Calculated properties

According to DFT-LDA, MnTiS₂Br₂ (Pmm2) has a density of states within about 0.2 eV of the Fermi energy of 0.579 states/eV per atom, a spin polarization near EF of -7.07 % and a largest single-site spin moment (m_max) of 4.080 Bohr magnetons.

At the DFT (PBEsol) level, a (110) slab of GdZn (Pm3̄m) (5.0 Å thick) (remark: doubtful) shows a density of states within about 0.2 eV of the Fermi energy of 1.435 states/eV per atom and a spin polarization near EF of -14.84 %.

At the r2SCAN meta-GGA level, a (001) slab of Co (cobalt) (Fm3̄m) (3.5 Å thick) shows a density of states within about 0.2 eV of the Fermi energy of 0.666 states/eV per atom, a spin polarization near EF of -61.34 % and a largest single-site spin moment (m_max) of 1.942 Bohr magnetons.

At the DFT-LDA level, a (100) slab of α-ThSi2-type lanthanum disilicide (6.5 Å thick) (remark: doubtful) shows a density of states within about 0.2 eV of the Fermi energy of 0.653 states/eV per atom.

According to DFT-LDA, a (112̄0)-oriented slab of BaSi₂ (barium disilicide) (t ≈ 10 Å, outermost Ba atoms replaced with La) has a density of states within about 0.2 eV of the Fermi energy of 0.457 states/eV per atom.

At the DFT (PBE) level, a (111)-oriented slab of RuGe₂ (~14 Å thick) shows a density of states within about 0.2 eV of the Fermi energy of 0.655 states/eV per atom.

At the r2SCAN meta-GGA level, a (110) slab of W (tungsten) (11.2 Å thick) shows a density of states within about 0.2 eV of the Fermi energy of 0.627 states/eV per atom.

According to DFT (PBEsol), a (001) slab of Nb (niobium metal) (19.6 Å thick) has a density of states within about 0.2 eV of the Fermi energy of 1.294 states/eV per atom.

According to DFT (PBEsol), Cd₄As₂S (P3m1) has a density of states within about 0.2 eV of the Fermi energy of 0.089 states/eV per atom.

According to rev-vdW-DF2, Ta2MoCo (Fm-3m) has a density of states within about 0.2 eV of the Fermi energy of 0.742 states/eV per atom, a mean carrier speed at the Fermi energy of 3.323 10⁵ m/s, a spin polarization near EF of 40.46 % and a largest single-site spin moment (m_max) of 0.923 Bohr magnetons.

According to DFT (PBEsol), the (010) surface of TiSi (Cmmm) (8.2 Å film) has a density of states within about 0.2 eV of the Fermi energy of 0.850 states/eV per atom.

According to DFT (PBEsol), a (112̄0) slab of YAuGe (P6₃mc) (6.6 Å thick) (remark: doubtful) has a density of states within about 0.2 eV of the Fermi energy of 0.673 states/eV per atom.

At the r2SCAN meta-GGA level, a (101̄0) slab of NiAs-type SnCu (14.3 Å thick) shows a density of states within about 0.2 eV of the Fermi energy of 0.448 states/eV per atom.

According to DFT-LDA, a (111)-oriented slab of Sc₃Al (t ≈ 10 Å, outermost Sc atoms replaced with Zr) has a density of states within about 0.2 eV of the Fermi energy of 1.368 states/eV per atom.

At the r2SCAN meta-GGA level, a (100) slab of B19 TiPt (11.4 Å thick) shows a density of states within about 0.2 eV of the Fermi energy of 0.851 states/eV per atom.

According to DFT (PBE), a (100) slab of TiPdSi₂ (Pmn2₁) (5.9 Å thick) has a density of states within about 0.2 eV of the Fermi energy of 0.692 states/eV per atom.

At the DFT (PBEsol) level, a (110) slab of CoAg₂Cu (P4mm) (3.8 Å thick) shows a density of states within about 0.2 eV of the Fermi energy of 0.631 states/eV per atom, a spin polarization near EF of -61.61 % and a largest single-site spin moment (m_max) of 1.834 Bohr magnetons.

At the revPBE level, the (11-20) surface of Hf4CN3 (R-3m) (6.4 Å film) shows a density of states within about 0.2 eV of the Fermi energy of 0.427 states/eV per atom.

At the DFT (PBEsol) level, a (110) slab of CsCl-type VFe (8.0 Å thick) shows a density of states within about 0.2 eV of the Fermi energy of 1.074 states/eV per atom, a spin polarization near EF of 27.73 % and a largest single-site spin moment (m_max) of 0.565 Bohr magnetons.

According to DFT (PBE), a (112̄0) slab of Mn₂SbBi (P6̄m2) (8.4 Å thick) has a density of states within about 0.2 eV of the Fermi energy of 0.616 states/eV per atom, a spin polarization near EF of -4.25 % and a largest single-site spin moment (m_max) of 3.538 Bohr magnetons.

According to r²SCAN+rVV10, a (112̄0) slab of hexagonal molybdenum phosphide (6.4 Å thick) has a density of states within about 0.2 eV of the Fermi energy of 0.691 states/eV per atom.

At the DFT (PBE) level, the (001) surface of rock-salt ZrN (Fm-3m) (9.2 Å film) shows a density of states within about 0.2 eV of the Fermi energy of 0.469 states/eV per atom.

At the DFT (PBE) level, a (101̄1) slab of Ta₂VN₃ (P6̄2m) (9.6 Å thick) shows a density of states within about 0.2 eV of the Fermi energy of 0.405 states/eV per atom.

At the r2SCAN meta-GGA level, a (110) slab of VWGe₂Si₂ (P4/mmm) (6.8 Å thick) shows a density of states within about 0.2 eV of the Fermi energy of 0.861 states/eV per atom.

At the DFT (PBEsol) level, the (100) surface of TiMo (Cmmm) (6.3 Å film) shows a density of states within about 0.2 eV of the Fermi energy of 1.491 states/eV per atom.

At the DFT (PBEsol) level, a (001) slab of Co₅Ni (P2/m) (6.0 Å thick) shows a density of states within about 0.2 eV of the Fermi energy of 1.417 states/eV per atom, a spin polarization near EF of -79.93 % and a largest single-site spin moment (m_max) of 1.723 Bohr magnetons.

According to DFT (PBEsol), a (110) slab of CoAl₆ (Immm) (11.3 Å thick) has a density of states within about 0.2 eV of the Fermi energy of 0.458 states/eV per atom.

At the DFT (PBEsol) level, a (110) slab of YInN₂ (P4/mmm) (9.5 Å thick) (remark: doubtful) shows a density of states within about 0.2 eV of the Fermi energy of 0.053 states/eV per atom.

According to r²SCAN+rVV10, a (001) slab of MnFe₂Co₂ (Immm) (18.4 Å thick) has a density of states within about 0.2 eV of the Fermi energy of 0.735 states/eV per atom, a spin polarization near EF of -49.73 % and a largest single-site spin moment (m_max) of 3.181 Bohr magnetons.

According to DFT (PBE), tetragonal rutile vanadium dioxide has a density of states within about 0.2 eV of the Fermi energy of 0.513 states/eV per atom, a spin polarization near EF of 96.55 % and a largest single-site spin moment (m_max) of 0.839 Bohr magnetons.

At the DFT (PBE) level, a (0001) slab of V₂Mn (P3̄m1) (10.4 Å thick) (remark: doubtful) shows a density of states within about 0.2 eV of the Fermi energy of 1.034 states/eV per atom.

According to DFT (PBE), a (001) slab of lacunar spinel V₄GaS₈ (F4̄3m) (9.7 Å thick) (remark: doubtful) has a density of states within about 0.2 eV of the Fermi energy of 0.297 states/eV per atom and a spin polarization near EF of -60.44 %.